First-principles data

amorphous InGaZnO4 of low density (4.75 g/cm³), H atom (neighbours In at 1.88 Å (which has 5 O), In at 2.05 Å (5 O); nearest O at 2.49 and 2.51 Å) at interstitial H (charge -1; as H on metal; nearest metals In at 1.9 Å, In at 2.1 Å, In at 2.8 Å, In at 2.8 Å and Zn at 2.9 Å) | DFT-r2SCAN (remark: such values missed their lab check, which had only other elements; a learned potential made the glass; the structure isn't a minimum in HSE06; usually not the lowest form at this charge) | ²H quadrupole coupling constant C_Q: 0.036 MHz | quadrupolar asymmetry parameter η_Q: 0.78